Simulation summary

We ran PBE on Ge2 O12 Si1 Sn3 [P2, #3] and found that its formation energy is -1.62 eV/atom.

We ran PBEsol on Pd1 Pt1 Ta6 [P4/mmm, #123] (remark: doubtful: it includes the strain energy of another functional's geometry) and found that its formation energy is -0.19 eV/atom.

When Rb2CrGe3O9 [R3] is calculated with PBE+U, the formation energy is -2.12 eV/atom.

When C1 Fe1 Ru1 Te1 [Pmn2_1, #31] is calculated with r2SCAN (remark: doubtful: it includes the strain energy of another functional's geometry), the formation energy is 0.48 eV/atom.

We ran PBE on Lu1 O6 Sc1 Y2 [P3m1, #156] (P3m1 order with 30% unlike pairs) and found that its formation energy is -3.51 eV/atom.

We ran PBEsol on C1 Ge3 Si3 Sn1 [Cm, #8] and found that its formation energy is 0.17 eV/atom.

We ran r2SCAN on strontium hafnate [P4/mbm, #127] and found that its formation energy is -3.74 eV/atom. Measurements on SrHfO3 (monoclinic) find a formation enthalpy of -1827 kJ/mol.

When As1 Ga2 P1 [Ima2, #46] is calculated with PET-OMat-S (machine-learned potential), the formation energy is -0.37 eV/atom.

When As2 Cr1 Mn1 [Pnnm, #58] is calculated with PBEsol, the formation energy is -0.19 eV/atom.

When Ir1 Ni1 Si1 [F-43m, #216] is calculated with SevenNet-l3i5 (machine-learned potential), the formation energy is 0.00 eV/atom.

We ran PW91 on CaPbTi2S6 [P4/mmm] (remark: doubtful: it includes the strain energy of another functional's geometry) and found that its formation energy is -1.19 eV/atom.

When Ti5VC4 [P-3m1] is calculated with LAK (remark: doubtful: it includes the strain energy of another functional's geometry), the formation energy is -0.67 eV/atom.

When Fe5 Ni3 [Im-3m, #229] is calculated with PBE, the formation energy is 0.05 eV/atom.

We ran PBE+D2 on ScInN2 [R-3m] (remark: doubtful: it includes the strain energy of another functional's geometry) and found that its formation energy is -0.87 eV/atom.

When Bi1 La1 Mg1 Sb1 [P4/nmm, #129] is calculated with PBE, the formation energy is -0.71 eV/atom.

We ran PET-MAD-S 1.6 (machine-learned potential) on As1 Br1 Li2 Rb2 [R3m, #160] and found that its formation energy is -0.84 eV/atom.

We ran PBE+D3(BJ) on CdSnS2 [R3m] and found that its formation energy is -0.39 eV/atom.

When Hf1 Si4 Zr3 [Pm, #6] is calculated with LDA (remark: doubtful: it includes the strain energy of another functional's geometry), the formation energy is -0.99 eV/atom.

When O5 Sn1 W1 [I4mm, #107] is calculated with PBEsol, the formation energy is -1.74 eV/atom.

When Hf1 O8 Ti1 W2 [P2/m, #10] is calculated with PBE (remark: doubtful: it includes the strain energy of another functional's geometry), the formation energy is -2.50 eV/atom.

We ran MS2 on As1 Ca3 Ge1 [Pm-3m, #221] and found that its formation energy is -0.49 eV/atom.

When C1 N1 Ta1 W1 [Pmm2, #25] is calculated with MS2 (remark: doubtful: it includes the strain energy of another functional's geometry), the formation energy is -0.61 eV/atom.

When Mg2 S3 Sn1 [Immm, #71] is calculated with PBEsol, the formation energy is -1.08 eV/atom.

When Ba1 O6 Sc2 Ti1 [Imm2, #44] is calculated with PBE (remark: doubtful: it includes the strain energy of another functional's geometry), the formation energy is -3.13 eV/atom.